crystal  symmetry  case  theory  result  experiment
Ba3Ga3N5 (001) surface  #15  -  r2SCAN  surface energy 0.75 J/m2  -
NiP  Pbca  -  r2SCAN+rVV10  bulk modulus 169 GPa  -
La3Mg2TaO9  #14  -  HSE06  computed band gap 5.38 eV  LaMg0.6667Ta0.3333O3 (alloy, perovskite): optical gap 4.6 eV (powder, diffuse reflectance)
MgIn2SnAs4  #121  -  HSEsol  volume 27.3 Å³/atom  -
face-centered cubic Zn  -  NSP calculation  r2SCAN  energy of formation 0.03 eV/atom  -
orthorhombic CaBi2Ta2O9  -  -  MPB, on r2SCAN with the gap of HSE06  least pitch of two waveguides at 450 nm 616 nm  -
Hg2ZnO3  Cmc21  -  r2SCAN  density 9.26 g/cm³; energy above competing phases 115 meV/atom; cohesive energy 2.52 eV/atom; states at Fermi level 0.022 per eV per atom  -
Sr6LaMn(BO3)6  #2  -  r2SCAN+U  shear modulus 40 GPa; Young's modulus 103 GPa  -
ZrPd2P2  P-3m1  -  phonons alone in r2SCAN, at 300 K  mean free path of electrons at 300 K in r2SCAN, with any correction for spin-orbit coupling 4.1 nm; phonon-limited resistivity at 300 K 23.44 μΩ cm  -
BeO  F-43m  -  r2SCAN  net moment 0.00 μB/atom  -
Cs3SCl  #62  -  DD-r2SCANH with spin-orbit coupling  computed band gap 3.72 eV  -
GaOF  #31  -  r2SCAN  density 5.51 g/cm³; energy above competing phases 36 meV/atom; cohesive energy 4.56 eV/atom  -